Calculated properties

crystal & symmetry & system & method & result \\
\hline
ZB gallium arsenide & - & gallium on the arsenic site complexed with a tellurium substitutional on arsenic, charge -1 & DFT (r2SCAN) & Bader charge of one Ga atom 4.5 Å from the defect center 0.64 e; average net Bader charge of 4 arsenic atoms at a distance of 5.3 Å from the defect centre -0.67 e; average net Bader charge of 2 arsenic atoms at a distance of 5.4 Å from the defect centre -0.67 e; Bader charge of one As atom 6.0 Å from the defect center -0.67 e \\
wurtzite AlN & P63mc & C on N's site next to Ga on Al's site, charge -1, atom: Ga with 1 C at 1.92 Å and 3 N at 1.98 to 1.99 Å, part of the defect & DFT (r2SCAN) & net Bader charge on Ga in the ground state 1.47 e \\
CuAu-I ordered In0.5Ga0.5As & P-4m2, no. 115 & scandium substitutional on gallium, In and Ga in alternate (001) planes (the real alloy is mostly random), charge 0, atom: Ga with 4 As at 2.45 to 2.48 Å, 4.2 Å from the defect & DFT (r2SCAN) & net Bader charge on Ga in the ground state 0.69 e; change in Ga Bader charge relative to the perfect crystal 0.01 e \\
β-gallium oxide & - & germanium substitutional on gallium complexed with a magnesium substitutional on gallium, charge 0, on the Ga site with 4 O at 1.84 to 1.87 Å and the Ga site with 6 O at 1.94 to 2.07 Å & DFT (r2SCAN) & Bader charge of one Ga atom 4.5 Å from the defect center 2.00 e \\
α-quartz silica & P3_221, no. 154 & gallium substitutional on silicon complexed with a magnesium substitutional on silicon, charge -1, atom: Ga with 4 O at 1.77 to 1.97 Å, part of the defect & DFT (r2SCAN) & net Bader charge on Ga in the ground state 1.97 e \\
cubic gallium phosphide & - & magnesium substitutional on gallium complexed with a gallium vacancy, charge -2, atom: Ga with 4 P at 2.35 to 2.66 Å, 3.6 Å from the defect & DFT (r2SCAN) & net Bader charge on Ga in the ground state 0.78 e; change in Ga Bader charge relative to the perfect crystal -0.02 e \\
rhodium aluminide & Pm-3m, no. 221 & vacancy-assisted gallium migration, on Al's site, paired with a vacancy of Al & DFT (r2SCAN) & Bader atomic charge of gallium in the transition-state configuration 0.59 e; local magnetic moment on Ga in the transition state 0 Bohr magnetons; saddle-point relaxation volume 1.2 Å³; shortest Ga-Rh interatomic distance at the saddle point 2.56 angstrom; shortest Ga-Al interatomic distance at the saddle point 2.97 angstrom \\
titanium silicon carbide & P6_3/mmc, no. 194 & gallium substitutional on carbon & DFT (r2SCAN) & net Bader charge of gallium -1.07 e; magnetic moment on the Ga atom 0 Bohr magnetons; relaxation volume 14.1 Å³; d_min(Ga-Ti) 2.31 angstrom \\